{"compound": "a-InGaZnO (In:Ga:Zn = 4:2:3)", "system": "O atom (bonded to 1 Ga and 2 Zn; to 1 In, 1 Ga and 1 Zn without the defect; 1.48 Å from the defect) at interstitial H (charge -1; as a hydroxyl; nearest metals Zn at 2.4 Å, Zn at 2.6 Å, Ga at 2.7 Å, In at 2.8 Å and In at 2.8 Å)", "method": "r²SCAN", "remark": "such values missed their lab check; a learned potential made the glass; metals trap two of the electrons, and in HSE06 such forms are almost never as stable as charge +1", "oxygen-17 quadrupolar coupling C_Q [MHz]": 3.90, "quadrupolar asymmetry": 0.50}
{"compound": "low-density non-crystalline InGaZnO4 (mass density 4.75 g/cm³)", "system": "O atom (bonded to 2 In and 1 Ga; to 3 In and 1 Ga without the defect; 2.63 Å from the defect) at an O vacancy holding two H (charge 0; as two H on metals; the missing O was bonded to 2 In, 1 Ga and 1 Zn; nearest metals In at 2.0 Å, Ga at 2.3 Å, In at 2.5 Å, Zn at 2.5 Å and Zn at 3.4 Å)", "method": "r²SCAN", "remark": "such values missed their lab check; a learned potential made the glass", "oxygen-17 quadrupolar coupling C_Q [MHz]": 5.30, "quadrupolar asymmetry": 0.39}
{"compound": "a-InGaZnO (In:Ga:Zn = 4:1:1)", "system": "O atom (bonded to 3 In and 1 Ga; 2.90 Å from the defect) at interstitial H (charge -1; as H on metal; nearest metals In at 1.9 Å, In at 2.2 Å, In at 2.5 Å, In at 2.6 Å and Zn at 3.2 Å)", "method": "r²SCAN", "remark": "such values missed their lab check; a learned potential made the glass; usually not the lowest form at this charge; includes a lasting rearrangement of the glass", "oxygen-17 quadrupolar coupling C_Q [MHz]": -3.15, "quadrupolar asymmetry": 0.81}
{"compound": "a-InGaO (In:Ga = 1:5)", "system": "O atom (bonded to 3 Ga; 3.68 Å from the defect) at interstitial H (charge -1; as a hydroxyl; nearest metals Ga at 2.5 Å, Ga at 2.5 Å, Ga at 2.7 Å, Ga at 3.0 Å and Ga at 3.1 Å)", "method": "LAK on r2SCAN geometries", "remark": "such values missed their lab check; a learned potential made the glass; metals trap two of the electrons, and in HSE06 such forms are almost never as stable as charge +1; includes a lasting rearrangement of the glass", "oxygen-17 quadrupolar coupling C_Q [MHz]": 4.06}
{"compound": "a-InZnO (In:Zn = 1:3)", "system": "O atom (bonded to 2 In and 2 Zn; 2.75 Å from the defect) at an O vacancy holding one H (charge -1; as H on metal; the missing O was bonded to 2 In and 2 Zn; nearest metals Zn at 1.8 Å, In at 2.0 Å, In at 2.3 Å, Zn at 2.4 Å and Zn at 3.3 Å)", "method": "HSE06 on r2SCAN geometries", "remark": "such values missed their lab check; a learned potential made the glass; it may ionize in a larger cell; metals trap two of the electrons, and in HSE06 such forms are almost never as stable as charge +1", "oxygen-17 quadrupolar coupling C_Q [MHz]": 1.36}
{"compound": "a-InGaZnO (In:Ga:Zn = 3:1:1)", "system": "O atom (bonded to 2 In, 1 Ga and 1 Zn; 3.78 Å from the defect) at interstitial H (charge +1; as a hydroxyl; nearest metals Zn at 2.4 Å, In at 2.6 Å, Ga at 2.7 Å, In at 3.1 Å and In at 3.1 Å)", "method": "r²SCAN", "remark": "such values missed their lab check; a learned potential made the glass; the sign means little, as η is near 1", "oxygen-17 quadrupolar coupling C_Q [MHz]": 2.28, "quadrupolar asymmetry": 0.92}
{"compound": "a-InGaZnO (In:Ga:Zn = 1:1:4)", "system": "O atom (bonded to 4 Zn; 3.13 Å from the defect) at an O vacancy (charge 0; the missing O was bonded to 4 Zn; nearest metals Zn at 1.5 Å, Zn at 1.8 Å, Zn at 1.9 Å, Zn at 3.2 Å and Zn at 3.3 Å)", "method": "LAK on r2SCAN geometries", "remark": "such values missed their lab check; a learned potential made the glass", "oxygen-17 quadrupolar coupling C_Q [MHz]": -2.29}
{"compound": "a-InGaZnO (In:Ga:Zn = 2:1:2)", "system": "O atom (bonded to 2 In and 2 Zn; 2.51 Å from the defect) at an O vacancy (charge +2; the missing O was bonded to 1 In, 1 Ga and 1 Zn; nearest metals Zn at 2.3 Å, Ga at 2.7 Å, In at 3.0 Å, In at 3.1 Å and Ga at 3.4 Å)", "method": "HSE06 on r2SCAN geometries", "remark": "such values missed their lab check; a learned potential made the glass; the sign means little, as η is near 1", "oxygen-17 quadrupolar coupling C_Q [MHz]": 2.48}
{"compound": "a-InZnO (In:Zn = 5:1)", "system": "O atom (bonded to 3 In; 2.99 Å from the defect) at interstitial H (charge -1; as H on metal; nearest metals In at 1.9 Å, In at 1.9 Å, Zn at 2.8 Å, Zn at 2.9 Å and In at 3.1 Å)", "method": "HSE06 on r2SCAN geometries", "remark": "such values missed their lab check; a learned potential made the glass; usually not the lowest form at this charge; includes a lasting rearrangement of the glass", "oxygen-17 quadrupolar coupling C_Q [MHz]": 5.94}
{"compound": "a-InGaO (In:Ga = 1:2)", "system": "O atom (bonded to 3 Ga at 1.83 to 2.06 Å), quenched structure 2, no defects", "method": "r2SCAN with semicore states", "remark": "such values missed their lab check; a learned potential made the glass", "oxygen-17 quadrupolar coupling C_Q [MHz]": 5.13}
{"compound": "a-InGaZnO (In:Ga:Zn = 1:1:2)", "system": "O atom (bonded to 3 In and 1 Zn at 1.98 to 2.30 Å), quenched structure 4, no defects", "method": "LAK on r2SCAN geometries", "remark": "such values missed their lab check; a learned potential made the glass", "oxygen-17 quadrupolar coupling C_Q [MHz]": 3.09}
{"compound": "amorphous In-Ga-Zn oxide (In:Ga:Zn = 3:1:2)", "system": "O atom (bonded to 1 In, 2 Ga and 1 Zn; 3.10 Å from the defect) at an O vacancy (charge 0; the missing O was bonded to 2 In and 1 Ga; nearest metals In at 1.5 Å, In at 1.6 Å, Ga at 2.9 Å, Ga at 3.1 Å and In at 3.4 Å)", "method": "LAK on r2SCAN geometries", "remark": "such values missed their lab check; a learned potential made the glass; it may ionize in a larger cell; includes a lasting rearrangement of the glass; the sign means little, as η is near 1", "oxygen-17 quadrupolar coupling C_Q [MHz]": 3.98}
{"compound": "a-InGaZnO (In:Ga:Zn = 5:1:6)", "system": "O atom (bonded to 3 In and 1 Zn; 1.92 Å from the defect) at interstitial H (charge -1; as a hydroxyl; nearest metals Zn at 2.3 Å, Zn at 2.4 Å, In at 2.7 Å, In at 2.7 Å and In at 3.1 Å)", "method": "r²SCAN", "remark": "such values missed their lab check; a learned potential made the glass; metals trap two of the electrons, and in HSE06 such forms are almost never as stable as charge +1; includes a lasting rearrangement of the glass; the sign means little, as η is near 1", "oxygen-17 quadrupolar coupling C_Q [MHz]": 2.42, "quadrupolar asymmetry": 0.98}
{"compound": "a-InGaZnO (In:Ga:Zn = 2:1:1)", "system": "O atom (bonded to 1 In, 2 Ga and 1 Zn; 2.53 Å from the defect) at interstitial H (charge -1; as a hydroxyl; nearest metals Zn at 2.5 Å, Zn at 2.6 Å, In at 2.6 Å, In at 2.8 Å and Ga at 2.8 Å)", "method": "HSE06 on r2SCAN geometries", "remark": "such values missed their lab check; a learned potential made the glass; metals trap two of the electrons, and in HSE06 such forms are almost never as stable as charge +1; includes a lasting rearrangement of the glass; the sign means little, as η is near 1", "oxygen-17 quadrupolar coupling C_Q [MHz]": 3.80}
{"compound": "a-InGaZnO (In:Ga:Zn = 2:1:3)", "system": "O atom (bonded to 4 In; 2.52 Å from the defect) at an O vacancy (charge 0; the missing O was bonded to 2 In, 1 Ga and 1 Zn; nearest metals Ga at 1.7 Å, In at 2.1 Å, In at 2.4 Å, Zn at 2.7 Å and Zn at 2.9 Å)", "method": "LAK on r2SCAN geometries", "remark": "such values missed their lab check; a learned potential made the glass; it may ionize in a larger cell", "oxygen-17 quadrupolar coupling C_Q [MHz]": -3.09}
{"compound": "amorphous In-Zn oxide (In:Zn = 1:1)", "system": "O atom (bonded to 3 In and 1 Zn at 2.03 to 2.23 Å), defect-free, quenched sample 1", "method": "HSE06 on r2SCAN geometries", "remark": "such values missed their lab check; a learned potential made the glass", "oxygen-17 quadrupolar coupling C_Q [MHz]": 3.35}